We ran HSE06 hybrid DFT on O vacancy close to the Ge(001)/SiO$_2$ interface (1.7 Å into the amorphous SiO2 from interface 2, at a site bonded to 2 Si, Fermi level at the VBM of Ge, against O2 molecules) (remark: one site in one model; not checked against measurements) and found that its ΔH$_f$ (q = 0) is 5.52 eV.